SrTlLiCl₄ [P2₁/m, monoclinic] was studied in r2SCAN+rVV10, where its effective mass of electrons equals 0.97 m_e.

Nb₃SiP₆O₂₄ [R3, rhombohedral] was studied in r2SCAN, where its effective mass of electrons equals 3.70 m_e.

Within r2SCAN, Bi₆MgO₂₀P₄ [P1̄, triclinic] is found to have an effective mass of electrons of 1.40 m_e.

Within r2SCAN, BiRa₂TlO₆ [I4/m, tetragonal] is found to have an effective mass of electrons of 0.76 m_e.

Within r2SCAN, Ta₂CuO₆ [Pmmm, orthorhombic] is found to have an effective mass of electrons of 1.80 m_e.

Ga₃Rb₂CsF₁₂ [R3̄m, rhombohedral] was studied in r2SCAN, where its effective mass of electrons equals 0.55 m_e.

Within r2SCAN, AlGaSr₂S₅ [Cmc2₁, orthorhombic] is found to have an effective mass of electrons of 0.44 m_e.

Nb₃SeI₄Br₃ [P3m1, trigonal] was studied in r2SCAN+rVV10, where its effective mass of electrons equals 2.50 m_e.

Within r2SCAN, TiZrCa₂N₄ [P2/m, monoclinic] is found to have an effective mass of electrons of 0.35 m_e.

C9H8ClN9O6 [P-1] was studied in r2SCAN+rVV10, where its effective mass of electrons equals 6.50 m_e.

HfBaN₂ [P4/nmm, tetragonal] was studied in r2SCAN, where its effective mass of electrons equals 0.33 m_e.

CoZnTeO₆ [P3̄1c, trigonal] was studied in r2SCAN+U, where its effective mass of electrons equals 6.40 m_e.

VNbO₄ [C2/m, monoclinic] was studied in r2SCAN+U, where its effective mass of electrons equals 6.80 m_e.

Within r2SCAN+rVV10, PaEr₂Rb₂S₆ [C2/m, monoclinic] is found to have an effective mass of electrons of 1.50 m_e.

C3H14FInN2O6P2 [P-1] was studied in r2SCAN+rVV10, where its effective mass of electrons equals 1.80 m_e.

Within r2SCAN+rVV10, Ga2Te5 [Cmc21] is found to have an effective mass of electrons of 0.39 m_e.

Within r2SCAN, Ac₂AsH₂I [P3̄m1, trigonal] is found to have an effective mass of electrons of 0.48 m_e.

Within r2SCAN+rVV10, RbBrCl3 [P1] is found to have an effective mass of electrons of 0.78 m_e.

Within r2SCAN+rVV10, ScCs₂I₅ [I4mm, tetragonal] is found to have an effective mass of electrons of 3.50 m_e.

ZnK₂S₂ [Ibam, orthorhombic] was studied in r2SCAN+rVV10, where its effective mass of electrons equals 0.31 m_e.

Within r2SCAN+rVV10, UBa₂Rb₃S₆ [C2/m, monoclinic] is found to have an effective mass of electrons of 6.10 m_e.

Within r2SCAN+rVV10, IrAgRb₂Cl₆ [Fm3̄m, cubic] is found to have an effective mass of electrons of 0.41 m_e.

V₃ZrO₉ [Cc, monoclinic] was studied in r2SCAN+U, where its effective mass of electrons equals 1.30 m_e.

Pb2(BO3)F [P63/m] was studied in r2SCAN, where its effective mass of electrons equals 0.69 m_e.